First-principles data

Crystal	Space group	Case	Theory	Remark	Result
gas-phase dissociative electron attachment e⁻ + Sn(O)Me2 → Sn(O)Me⁻ + CH3	-	-	B2GP-PLYP-D3(BJ)//ωB97X-D3(BJ)	not checked against measurements	thermodynamic threshold (T = 0 K) 0.00 eV
the reaction Al(CH3)2Cl2* + TaCl4* → Ta(CH3)Cl4* + Al(CH3)Cl2* on Al-terminated Al3Ta(110)	-	-	harmonic transition-state theory on rev-vdW-DF2	this method missed its lab check on barriers; the program warned about an electronic state; the saddle is only one stage's, and another may be higher; DFT didn't follow the whole path; further bonds break past the saddle	log10 of the forward rate constant in site⁻¹ s⁻¹ at 200 °C and unit coverages -12.4; log10 of the forward rate constant in site⁻¹ s⁻¹ at 300 °C and unit coverages -8.3; log10 of the forward rate constant in site⁻¹ s⁻¹ at 400 °C and unit coverages -5.4
Al at the Ru(0001)/TiN(111) coincidence interface with N-terminated TiN	-	areal solute density 1/1.01 nm⁻², commensurate 16:13 surface cells, θ = 13.9°, ε(TiN) = 0.3%, 0.3%	GGA-PBEsol	the same calculation in r2SCAN missed its lab check; an idealized interface, with no sites tried inside the TiN	change in ideal work of separation per segregant atom, Rice-Wang thermodynamic model, segregant on the Ru fracture surface (negative if embrittling) -0.09 eV
aqueous cleavage of the Si-H bond of Si(SiH3)(NH2)(OH)-H (a cluster model of silicon with nitrogen) by HF2⁻	-	explicit solvation by 3 further H2O, 1 mol dm⁻³ etchant, by an associative mechanism	ωB97M-V/C-PCM//B3LYP-D4	this method missed its lab check	Gibbs energy change ΔG for forming the prereaction complex from the separated reactants at 25 °C 37.2 kJ mol⁻¹; Gibbs free energy of the first transition state (Si-F bond formation) relative to the separated reactants at 25 °C 49.5 kJ mol⁻¹; ΔG of the first intermediate (adduct) vs. separated reactants at 25 °C -17.4 kJ mol⁻¹; Gibbs free energy ΔG at 25 °C of the second transition state, in which the Si–O bond forms and hydrogen is transferred, referenced to infinitely separated reactants 46.7 kJ mol⁻¹; second-intermediate free energy referenced to the free reactants (adduct, 25 °C) 12.9 kJ mol⁻¹; Gibbs energy of the third transition state relative to the separated reactants (Si-H breaks and H transfer, 25 °C) 47.5 kJ/mol
amorphous SiO2 with 4.1 Si-CH3 per nm²	-	C atom (in a molecule with no bond to the surface; bonded to H, 2 C and Hf; one of 8 alike) of intact adsorbed Hf(MeCp)2Me(OMe), coverage 0.69 per nm²	PBEsol ΔSCF on r2SCAN+rVV10 geometries	its lab check passed, but had no case like this; one small patch, and a learned potential made the glass	C 1s XPS binding energy referred to the vacuum level of the surface before adsorption and calibrated to a single measured peak 288.91 eV
Si dangling bond (backed by three Si) with added H near the interface of HfO2/SiO2 on Si(001) (model 2)	-	0.8 Å beneath the top (001) surface of Si in contact with SiO2, interface 1	HISS	one site in one model; a lower structure may be missing; the same calculation in HSE06 missed its lab check	Eb(H) at constant q = 0 (vs. free H atom, Eb > 0 means bound) 3.51 eV; binding energy referenced to a single H atom in vacuum (p-type limit with EF at the Si VBM, positive for exothermic binding) 3.36 eV; energy required to remove H as a free atom with EF at the center of the Si bandgap 3.51 eV; E_bind (isolated H atom reference, EF = E_CBM(Si), > 0 if bound) 3.26 eV
cubic Mo (molybdenum)	Im-3m	mode I cleavage on (211), fracture between adjacent planes of atoms initially 1.29 Å apart	r²SCAN	-	rigid-body separation energy E_sep at a crack opening of 0.15 Å 0.161 J m⁻²; rigid-body separation energy E_sep at a crack opening of 0.3 Å 0.548 J m⁻²; rigid-body separation energy E_sep at a crack opening of 0.45 Å 1.064 J m⁻²; rigid-body separation energy E_sep at a crack opening of 0.6 Å 1.639 J m⁻²; rigid-body separation energy E_sep at a crack opening of 0.66 Å 1.875 J m⁻²; rigid-body separation energy E_sep at a crack opening of 0.8 Å 2.423 J m⁻²
organosilicate glass (SiCOH) with one methyl group to each Si (modelled as Si22C22O33H66)	-	reaction Si-O + H2O → Si-OH + H-O of one molecule with one Si-O bond, at one 1.65 Å bond picked for a low transition state and for a low product, with the attacked Si bonded to 3 O and 1 C, and the leaving O to 2 Si at an angle of 128° to the bond	r2SCAN on r2SCAN+rVV10 geometries	the same calculation in r2SCAN+rVV10 missed its lab check on reaction energies; the glass is a bond-switching model	product-state energy with the free molecule plus empty glass as the zero of energy (negative = more stable) -0.46 eV